First-principles data

## WC (space group P-6m2), Ge migration by the vacancy mechanism, on W's site, paired with a vacancy of W, rich limits set by the pure elements or spontaneous vacancies, ignoring other compounds
optB86b-vdW on r²SCAN geometries results
remark: the same calculation in r2SCAN missed its lab check; diffusion in real samples may be far faster
diffusion activation energy at the equilibrium vacancy concentration under W-rich conditions: 9.28 eV
diffusion activation energy at the equilibrium vacancy concentration under C-rich conditions: 8.79 eV

## amorphous Ga-Zn oxide (Ga:Zn = 5:1), O atom (neighbours Ga at 1.82 Å (which has 4 O), Ga at 1.87 Å (4 O), Ga at 2.06 Å (5 O)), defect-free, quenched sample 3
HSE06 ΔSCF on r²SCAN geometries results
remark: not checked against measurements; a learned potential made the glass
ΔE_B(O 1s) with respect to the pristine-film O average: 0.37 eV

## interfacial diffusion of Mg at the Cu(111)/Ru(0001) coincidence interface, CSL-type match of 13:12 surface cells, in-plane rotation 16.1°, Ru strain -2.7% and -2.7%
DFT-r2SCAN results
remark: this method missed its lab check; an idealized interface
vacancy-mediated migration barrier of substitutional Mg on Cu sites along [-101], as an Mg–vacancy pair: 0.81 eV
vacancy-mediated migration barrier of substitutional Mg on Cu sites along [1-21], as an Mg–vacancy pair: 0.81 eV

## α-Al2O3(0001) (hydroxylated, bridging OH: 15.3 nm⁻²), band of the O-H stretch of OH bonded to two Al (mixed with the O-H stretch of weakly hydrogen-bonded OH bonded to two Al; one mode per cell) at the reacting site before the step O-H* + (O)2MoF4* → (O)3MoF3* + HF (earlier: MoF6 binds at O-H and loses F as HF, then the grafted group loses F as HF to another O-H), lateral cell size 1.4 nm²
rev-vdW-DF2 results
remark: such values missed their lab check in r2SCAN+rVV10
wave number (harmonic): 3661 cm^-1

## aluminum nitride (AlN), C_N-Va_Al associate, total spin moment of 0 μB in the +2 charge state and 1 μB in the +1 charge state
DD-r²SCAN results
remark: it has rearranged away from the named sites; the same atoms are lower as another defect; one charge is never the lowest (negative U); an unsure charge correction
ΔQ in the one-dimensional configuration coordinate diagram (+2/+1): 1.39 amu^½ Å
maximum atomic displacement between charge states +2 and +1: 0.25 angstrom

## threefold-coordinated As atom (two Ga neighbors, one Al neighbor, one dangling bond) near the Al2O3/As-terminated GaAs(001) interface, 1.0 Å into the GaAs from interface 2, the lower As-terminated (001) face of GaAs against Al2O3, total charge 0, reaction: As-H → bare As + H on a nearby anion
RPBE + transition-state theory with a kT/h prefactor results
remark: one path at one site in one model; not checked against measurements
lg(k_f/s⁻¹), ZPE-corrected, at 125 °C: -6.9
lg(k_f/s⁻¹), ZPE-corrected, at 400 °C: 1.5
log10 k_r (s⁻¹, ZPE-corrected, T = 125 °C): 10.0
log10 k_r (s⁻¹, ZPE-corrected, T = 400 °C): 11.4

## solution-phase reaction Cl2 + Si(OH)2(SiH3)2 → SiCl(OH)2(SiH3) + SiH3Cl (solvent: water), in pure water, 1 M undissociated molecules, continuum solvation only
PBE0-D3(BJ)/SMD//B3LYP-D4 results
remark: checked against only a few measurements
reaction Gibbs energy Δ_rG at 25 °C: -378.1 kJ/mol

## gaseous TeMe(OSiMe3), name: methyl(trimethylsiloxo)tellurium
G0W0@ωB97X-D3(BJ)//ωB97X-D3(BJ) results
E_B of occupied level 1 (numbered from the HOMO, degenerate levels grouped): 7.8 eV

## B-O bond-breaking reaction in wet etching of borosilicate glass (modeled as a B(OH)2-OSi(OH)3 cluster) by aqueous HF, 4 additional explicit H₂O, etchant at 1 mol L⁻¹, associative reaction path
ωB97M-V/SMD//B3LYP-D4 results
remark: this method missed its lab check
ΔE_elec of the reactant complex vs. separated reactants: -54.0 kJ/mol
electronic energy of transition state 1 (boron–fluorine bond formation) referenced to the infinitely separated reactants: -27.5 kJ/mol
electronic energy of the first intermediate (adduct) relative to the separated reactants: -58.7 kJ/mol
electronic energy of the hydrogen-transfer transition state (TS2) referenced to the infinitely separated reactants: -34.3 kJ/mol
relative electronic energy of the second intermediate (adduct, separated reactants set to zero): -40.3 kJ/mol
electronic energy change from the separated reactants to transition state 3 (B-O bond dissociation): -38.3 kJ/mol

## monoclinic ZrO2 (space group P21/c), Mg_Zr-Nb_Zr associate, lowest-energy configuration for each charge state
DFT-r2SCAN results
remark: not checked against measurements
lowest principal value of the elastic dipole tensor for q = -1, E_F = E_VBM (positive = expansive): -9.2 eV
median eigenvalue of P_ij for q = -1 and E_F = E_v (positive = lattice expansion): -4.5 eV
highest principal component of the elastic dipole tensor, P_max (charge state -1, Fermi level at the valence band maximum, positive for expansion of the host): -2.6 eV

## reaction Ir(C2H4)2(Cp)* + O* → Ir(C2H4)2* + cyclo[CH(O)CHCHCHCH]* on Ir(100)
harmonic transition-state theory on rev-vdW-DF2 results
remark: this method missed its lab check on barriers; the path may rise further; a lower minimum lies just before the saddle; only an estimate, as no saddle converged
lg(k_f/s⁻¹) at 200 °C, site-normalised, unit coverages: 8.8
lg(k_f/s⁻¹) at 300 °C, site-normalised, unit coverages: 9.3
lg(k_f/s⁻¹) at 400 °C, site-normalised, unit coverages: 9.7

## regular Hf-O bond near the interface of amorphous HfO2 on monolayer MoS2, 2.1 Å into the amorphous HfO2 from interface 1, total charge 0, reaction: Hf-O + HF → Hf-F + H-O
HSE06+D3(BJ) results
remark: one path at one site in one model; the start was held apart, and is no minimum; a doubtful saddle; no saddle lies above both ends; not checked against measurements
activation energy of the forward reaction: 0.00 eV

## zinc-blende SiGe (space group F-43m), S on Si's site, an ordered alloy, charge +1, spin 1/2, about Td symmetry, nucleus: Ge with 4 Si at 2.40 Å, 6.69 Å from the atom with the most spin, mean of 12 alike
PBEsol on HSE06 geometries results
remark: the isotropic part lacks core polarization
a_iso(⁷³Ge): -3.67 MHz
b(⁷³Ge) (hyperfine tensor with A∥ = a + 2b): -0.01 MHz

## zinc-blende BN, point defect Ni_i, charge state +2, 2 unpaired electrons
PBEsol (partly with r²SCAN force constants) + T-matrix results
remark: not checked against measurements; the defect's scattering is probably a little low; a charged defect's resonance can depend on the cell's size; leaves out scattering by the defect's spin or reorientation; rough, as a distortion around the defect is nearly unstable
lowest frequency of resonant phonon scattering, identified from phase shifts, sharp or broad: 4.9 THz

## elementary step cyclo[C(CH)CHCHCHCH]* → cyclo[C(C)CHCHCHCH]* + H* on the Rh(100) surface
r²SCAN+rVV10//rev-vdW-DF2 results
remark: not checked against measurements
energy of reaction with all species adsorbed separately: -0.17 eV

## θ-CuAl2(101) (Al/Cu termination) with a CO adlayer, simulation cell of 1.41 nm² in the surface plane
rev-vdW-DF2 results
remark: at best metastable in rev-vdW-DF2; a forced packing, past saturation
work function at an adsorbate density of 15.6 nm⁻²: 4.88 eV
mean Bader charge per adsorbate at 15.6 per nm²: -0.99 e

## vacant O site near the interface of SiO2 on the (001) surface of Si0.75Ge0.25 strained to Si, 2-coordinated site (all Si) in amorphous SiO2, 0.4 Å away from interface 1
HISS results
remark: one site in one model; a metastable level in HSE06; the same calculation in HSE06 missed its lab check
ε(+2/+1) − E_VBM, Si0.75Ge0.25: 0.07 eV

## gas-phase dissociation RhCp(NCMe) → RhCp + MeCN, NCMe: acetonitrile
B2GP-PLYP-D3(BJ)//ωB97X-D3(BJ) results
remark: not checked against measurements
0 K bond dissociation energy: 1.92 eV

## Ge(111), with one Cl on each top Ge atom, after adsorbing 14.4 O per nm², reaction 1/2 O2(g) → O(surface), 1.25 nm² cell
r²SCAN+rVV10 results
remark: this method missed its lab check on metals; a rebuilt layer, which a real surface needn't reach
mean energy change of the reaction on going from zero to this coverage: -2.43 eV
average ΔE of reaction over the coverage range from 7.2 per nm² to the present coverage: -2.59 eV

## monoclinic HfO2 (space group P21/c), Ca on Hf's site, charge -1, spin 1/2, about C1 symmetry, nucleus: O with 2 Hf at 2.09 to 2.20 Å and 1 Ca at 2.28 Å, with the most spin
r²SCAN on HSE06 geometries results
remark: this charge is never the stable one; in a test radical the isotropic part was over 25% off the all-electron value
isotropic hyperfine parameter a for ¹⁷O: -83.2 MHz
axial component of the ¹⁷O hyperfine tensor, (A∥ − A_iso)/2: -109 MHz

## initially clean Al(110) surface with O at a coverage of 1.1 × 10¹⁴ cm⁻², recoil ejection of AlO from the surface, AlO incl. shared ligands, outward surface-normal recoil of 6.105 eV (one trajectory), 6 Al-Al and 2 O-Al surface bonds, Al 0.43 Å below the top atom, 0.90 nm² cell, 0 K
r²SCAN molecular dynamics results
potential energy gain after 103.42 fs: 2.89 eV
potential energy gain after 127.47 fs: 3.15 eV
potential energy gain after 186.27 fs: 3.72 eV

## tungsten nitride (WN) (space group Pm-3m), one S atom captured by the W monovacancy, V_W-trapped S, 3 W/3 N coordination, host N relaxed away from lattice sites, V_W formation counted, referenced to S2(g) and pure W
PBEsol on rescaled r²SCAN geometries results
remark: not checked against measurements
E_sol (no ZPE): 2.89 eV
ZPE-corrected solution energy (ZPE from r2SCAN): 2.93 eV

## O-precovered W(110) (0.5 ML, 3-fold hollows, 2×1 overlayer), reaction H2 → H* + H* (dissociative adsorption), 1.13 nm² slab cell
transition-state theory on r²SCAN+rVV10 results
remark: this method missed its lab check on barriers; a barrierless path may exist
decadic logarithm of the rate per available site in 1/s, from the gas phase over the barrier, at 1 Torr and 100 °C: 4.2
decadic logarithm of the rate per available site in 1/s, from the gas phase over the barrier, at 1 Torr and 200 °C: 4.3
decadic logarithm of the rate per available site in 1/s, from the gas phase over the barrier, at 1 Torr and 300 °C: 4.4
decadic logarithm of the rate per available site in 1/s, from the gas phase over the barrier, at 1 Torr and 400 °C: 4.5

## reaction of Ge(SiH3)3–SiH3 (model compound for SiGe) with HF and the H3O⁺ ion that cleaves the Ge–Si linkage in water, microsolvated by 3 additional H2O, c(preassociated etchant) = 1 mol/L, direct path without an adduct
PBE0-D3(BJ)/SMD//B3LYP-D4 results
remark: this method missed its lab check
complexation free energy at 25 °C (reactant complex minus separated reactants): 32.0 kJ/mol
Gibbs energy of activation Δ‡G with respect to the separate reactants (Ge-F forms as Ge-Si breaks, transfer of 3 H, T = 25 °C): 201.2 kJ/mol
Gibbs energy ΔG of the post-reactive complex relative to the reactants at infinite separation (25 °C): 53.7 kJ/mol

## amorphous SiO2 with 4.1 OH per nm², band of the O-C stretch of CH2 bonded to C and O (mixed with the C-C stretch of CH3 bonded to C; one mode per cell) at the reacting site after the step O-H* + SiMe3(OEt) → O-SiMe2(OEt)* + CH4, 1.5 nm² cell
rev-vdW-DF2 results
remark: one small patch, and a learned potential made the glass; the product may have lower forms
mean bond distance of the stretching bonds: 1.455 angstrom

## C (space group Fd-3m), Ru on C's site, charge -1, spin 1/2, about C3v symmetry
r²SCAN on HSE06 geometries results
N↑ − N↓ summed over all C atoms: 0.74 electrons
N↑ − N↓ summed over all Ru atoms: 0.26 electrons

## unmodified gold (111), ordered monolayer of the alkyne C6H10 (R-C≡CH → RCC* + ½ H2, R = butyl)
BEEF-vdW on rev-vdW-DF2 geometries results
remark: this kind of calculation missed its lab check; without the herringbone reconstruction
packing density with the lowest energy per molecule among 3.92, 4.58 and 5.49: 3.92 molecules/nm²

## vanadium aluminum carbide (V2AlC) (space group P63/mmc), vacancy-mediated osmium diffusion, substituting for Al, as a complex with a vacant Al site
DFT-r2SCAN results
remark: this method missed its lab check
activation energy of diffusion at a fixed vacancy concentration: 1.38 eV

## In-Ga-Zn oxide (amorphous, 2:3:1 metal atomic ratio), O atom (bonded to 1 In, 1 Ga and 1 Zn; to 2 In, 1 Ga and 1 Zn without the defect; 2.81 Å from the defect) at an O vacancy holding two H (charge 0; as two H on metals; the missing O was bonded to 1 In and 2 Ga; nearest metals Ga at 2.0 Å, In at 2.1 Å, Ga at 2.5 Å, In at 3.0 Å and Ga at 3.4 Å)
DFT-r2SCAN results
remark: not checked against measurements; a learned potential made the glass; with the core hole its sign may differ
ΔE_B(O 1s, initial state) with respect to the pristine-film O average: -0.20 eV
initial-state chemical shift of the O 1s XPS binding energy from the same atom's defect-free value: -0.20 eV

## In-Ga-Zn oxide (amorphous, 2:1:2 metal atomic ratio), O atom (bonded to 2 In and 2 Zn; to 2 In and 1 Zn without the defect; 3.27 Å from the defect) at interstitial H (charge -1; as a hydroxyl; nearest metals Zn at 2.6 Å, Zn at 2.7 Å, In at 2.7 Å, Ga at 3.0 Å and Zn at 3.2 Å)
LAK on r²SCAN geometries results
remark: such values missed their lab check; a learned potential made the glass; it may ionize in a larger cell; metals trap two of the electrons, and in HSE06 such forms are almost never as stable as charge +1; includes a lasting rearrangement of the glass
¹⁷O quadrupole coupling constant (C_Q): 2.33 MHz

## 4H-SiC (space group P63mc), point defect Ru_i, 4H polytype, charge state +1, S = 1/2, approximately Cs symmetry
PBEsol on HSE06 geometries results
N↑ − N↓ summed over all C atoms: 0.23 electrons
N↑ − N↓ summed over all Ru atoms: 0.39 electrons
N↑ − N↓ summed over all Si atoms: 0.38 electrons

## gallium nitride (GaN), Ca_Ga-P_N associate, charge 0, spin 1/2, about C3v symmetry, nucleus: Ga with 4 N at 1.96 to 1.97 Å, 3.06 Å from the atom with the most spin
r²SCAN on HSE06 geometries results
C_Q(⁶⁹Ga): 1.30 MHz
net spin within the atom's Voronoi cell: -0.001 electrons